Cu4CdZnSn2S8 (P-42m) by r2SCAN+rVV10 → rigidity modulus 27 GPa, elastic modulus 74 GPa
Tb$_{3}$P$_{2}$S (Immm, #71) by r²SCAN → rigidity modulus 66 GPa, elastic modulus 161 GPa
ScSI (Pmmn, #59) by r2SCAN+rVV10 → rigidity modulus 19 GPa, elastic modulus 46 GPa
In$_{2}$LiPS$_{2}$ (I-4m2, #119) by r2SCAN+rVV10 → rigidity modulus 23 GPa, elastic modulus 59 GPa
B20 CoSi (P213) by r²SCAN → rigidity modulus 132 GPa, elastic modulus 337 GPa
niobium germanide Nb$_{2}$Ge (Pnma, #62) by r²SCAN → rigidity modulus 100 GPa, elastic modulus 255 GPa
D022 hafnium trialuminide by r²SCAN → rigidity modulus 94 GPa, elastic modulus 221 GPa
lithium bismuth cobalt oxide Li$_{2}$BiCo$_{3}$O$_{8}$ (R-3m, #166) by r2SCAN+U → rigidity modulus 79 GPa, elastic modulus 198 GPa
potassium platinum carbide K$_{2}$PtC$_{2}$ (P-3m1, #164) by r²SCAN → rigidity modulus 20 GPa, elastic modulus 51 GPa
Sc-Pd-In compound Sc$_{4}$Pd$_{2}$In$_{5}$ (Pbam, #55) by r²SCAN → rigidity modulus 33 GPa, elastic modulus 86 GPa
Sc-Co-Ag compound Sc$_{5}$Co$_{4}$Ag (P4/mmm, #123), spin-restricted by r²SCAN → rigidity modulus 57 GPa, elastic modulus 147 GPa
tetrasulphur dinitride (P4$_{2}$nm, #102) by r²SCAN → rigidity modulus 6 GPa, elastic modulus 14 GPa
Ta-Mo compound TaMo$_{5}$ (C2/m, #12) by r2SCAN+rVV10 → rigidity modulus 123 GPa, elastic modulus 319 GPa
Sc-Ni-In compound Sc$_{2}$Ni$_{2}$In (P4/mbm, #127) by r2SCAN+rVV10 → rigidity modulus 48 GPa, elastic modulus 125 GPa
Ag$_{4}$SO$_{4}$Te (P2$_{1}$3, #198) by r²SCAN → rigidity modulus 16 GPa, elastic modulus 43 GPa
Pd5Te (C2/m) by r2SCAN+rVV10 → rigidity modulus 39 GPa, elastic modulus 107 GPa
AgCuGa2S2Te2 (C2) by r2SCAN+rVV10 → rigidity modulus 23 GPa, elastic modulus 61 GPa
magnesium cadmium oxide Mg$_{3}$CdO$_{4}$ (Pm-3m, #221) by r²SCAN → rigidity modulus 96 GPa, elastic modulus 240 GPa
Sc2Os5B4 (Pbam) by r²SCAN → rigidity modulus 161 GPa, elastic modulus 408 GPa
cobalt manganese vanadium oxide CoMnV$_{4}$O$_{12}$ (C2, #5) by r2SCAN+U → rigidity modulus 30 GPa, elastic modulus 78 GPa
MnAs$_{2}$S$_{4}$ (C2/m, #12) by r2SCAN+rVV10 → rigidity modulus 13 GPa, elastic modulus 33 GPa
sodium hafnium sulfide NaHf$_{3}$S$_{6}$ (P-3m1, #164) by r2SCAN+rVV10 → rigidity modulus 30 GPa, elastic modulus 74 GPa
indium niobium sulfide InNb$_{2}$S$_{4}$ (Imm2, #44) by r²SCAN → rigidity modulus 28 GPa, elastic modulus 71 GPa
CdBeGe$_{2}$As$_{4}$ (I-42m, #121) by r2SCAN+rVV10 → rigidity modulus 41 GPa, elastic modulus 103 GPa
scandium indium sulfide ScInS$_{3}$ (Cmc2$_{1}$, #36) by r²SCAN → rigidity modulus 16 GPa, elastic modulus 40 GPa
calcium nickel silicide CaNiSi$_{2}$ (Cmcm, #63) by r²SCAN → rigidity modulus 59 GPa, elastic modulus 148 GPa
Ni2(TeO3)Cl2 (P21/m) by r2SCAN+U → rigidity modulus 26 GPa, elastic modulus 67 GPa
SrAl4 (I4/mmm) by r²SCAN → rigidity modulus 33 GPa, elastic modulus 82 GPa
Al5Si (Cmmm) by r²SCAN → rigidity modulus 32 GPa, elastic modulus 86 GPa
germanium ditelluride (I-42d, #122) by r2SCAN+rVV10 → rigidity modulus 10 GPa, elastic modulus 24 GPa
quadruple perovskite TmCu3Mn4O12 (Im-3) by r²SCAN → rigidity modulus 115 GPa, elastic modulus 296 GPa
garnet-type Tm$_{2}$Sr$_{3}$Ge$_{3}$O$_{12}$ by r²SCAN → rigidity modulus 61 GPa, elastic modulus 157 GPa